Computed values

## tetragonal barium zirconium titanium oxide (Ba3Zr2TiO9) (P4/mmm, #123), uniaxial ε_[110] = +1%, ε_⊥ = 0
GGA-PBEsol results
strain energy per atom: 1.209 meV atom⁻¹
σ_uniaxial (tensile > 0): 2.917 GPa

## ZrW3TiC5 (R3m), +1.2% biaxial strain in the (0001) plane
GGA-PBEsol results
remark: doubtful
strain energy per atom: 4.764 meV atom⁻¹